Computed values

Pb4SeTe3 (No. 166) / HSE / calculated lowest direct bandgap: 1.093 eV
GaNi2Mn (No. 123) / r²SCAN / calculated bandgap: 0.00 eV; vs experimental value: GaNi2Mn (phase not stated): band gap = 0 eV (metallic, no gap)
AlIn4P5 (No. 160) / BEEF-vdW / electron effective mass m*: 0.07 m0
AlIn3As2Sb2 (No. 156) / LDA / lowest Γ-point phonon frequency excluding acoustic modes (imaginary reported as negative): 27.38 cm⁻¹
In2YCsI4Br2 (No. 1), -1% [001] uniaxial strain / LDA / energy relative to the unstrained structure: 0.166 meV atom⁻¹ / σ_uniaxial (tensile > 0): -0.054 GPa
LiBSe2 (No. 122), 1.5 GPa / r²SCAN+D3(BJ) / static relative permittivity: 7.7
IrMn3Hf2 (No. 166), biaxially strained by -2% in the (11-20) plane / SevenNet-0 (machine-learned potential) (remark: not the ground state; doubtful: it relaxed to a cell whose proportions differ from the given one's by over 8%) / energy relative to the unstrained structure: 7.937 meV atom⁻¹ / average in-plane stress (tensile positive): -4.238 GPa
PdNi2Ge4 (R-3m) / MACE-MPA-0 (machine-learned potential) / bulk modulus: 116 GPa
AuCs4HCl2 (No. 10), ε = +1.5% along [010], all other strain components zero / HSE / calculated bandgap: 3.25 eV
CaYSn2 (Amm2) / GGA-PBEsol / E_f: -0.74 eV/atom
Sr2CaIn3Bi6 (C2/m) / PET-MAD-S 1.6 (machine-learned potential) / transverse sound velocity vt of the polycrystalline aggregate: 1.209 km/s / Debye temperature derived from elastic moduli: 129.2 K
Ba3OSe2 (No. 164) / WC / hole effective mass (harmonic mean over directions): 0.546 m0